Within AM05+U, V₂CO (No. 141) (fixed Ti₂CO cell) is found to have an electronic DOS in a window of about ±0.2 eV centered on the Fermi energy of 0.958 states/eV per atom. Ru₂GeSb (No. 26) was studied in HISS+SOC, where its electronic DOS in a window of about ±0.2 eV centered on the Fermi energy equals 0.162 states/eV per atom. Within PBEsol, Ga₂Pt₂ScCa (No. 164) is found to have an electronic DOS in a window of about ±0.2 eV centered on the Fermi energy of 0.571 states/eV per atom, a Voigt–Reuss–Hill shear modulus of 33.12 GPa, a polycrystalline Young's modulus (Hill) of 87.97 GPa, an elastic modulus C11 of 189.3 GPa, an elastic modulus C12 of 111.5 GPa and an elastic modulus C13 of 52.91 GPa. ZnCuZrHf (No. 99) was studied in WC, where its electronic DOS in a window of about ±0.2 eV centered on the Fermi energy equals 0.985 states/eV per atom and its mean Fermi velocity ⟨v_F⟩ equals 2.313 10⁵ m/s. MoWC₂ (No. 38) was studied in r2SCAN, where its electronic DOS in a window of about ±0.2 eV centered on the Fermi energy equals 0.172 states/eV per atom. Within optB88-vdW, Mo₂VTa (No. 65) is found to have an electronic DOS in a window of about ±0.2 eV centered on the Fermi energy of 0.763 states/eV per atom and a mean Fermi velocity ⟨v_F⟩ of 5.446 10⁵ m/s. Within r2SCAN+D3(BJ)-ATM+SOC, AlCu₄Mg₃ (No. 123) (fixed Mg₃Rh₄Al cell) is found to have an electronic DOS in a window of about ±0.2 eV centered on the Fermi energy of 0.245 states/eV per atom. PdPtHf₂ (No. 65) was studied in HSE06, where its electronic DOS in a window of about ±0.2 eV centered on the Fermi energy equals 0.640 states/eV per atom and its mean Fermi velocity ⟨v_F⟩ equals 6.598 10⁵ m/s. Within r2SCAN+D4, Ba3Mg2Zn (P4/mmm) is found to have an electronic DOS in a window of about ±0.2 eV centered on the Fermi energy of 0.834 states/eV per atom. Mn2B2Si (Cmmm) (-2.4% biaxial strain in the (001) plane) was studied in r2SCAN, where its electronic DOS in a window of about ±0.2 eV centered on the Fermi energy equals 0.403 states/eV per atom, its strain energy equals 21.66 meV/atom and its average of the two in-plane principal stresses (tension taken as positive) equals -17.55 GPa. Within HISS+SOC, In2Te (R-3m) (at 4 GPa) is found to have an electronic DOS in a window of about ±0.2 eV centered on the Fermi energy of 0.308 states/eV per atom. Within vdW-DF3-opt2, W₃Ti₂V (No. 123) is found to have an electronic DOS in a window of about ±0.2 eV centered on the Fermi energy of 1.420 states/eV per atom.